DFT results

initially bare Ir(111), after adsorbing 7.9 S per nm², 0.76 nm² cell
functional: r²SCAN+rVV10
remark: from a provisional projection
mean ICOHP of the intact back bonds to Ir before the modification (surface Ir bonded to 1 S of the added atoms): -1.53 eV
mean ICOHP of the intact back bonds to Ir after the modification (surface Ir bonded to 1 S of the added atoms): -1.42 eV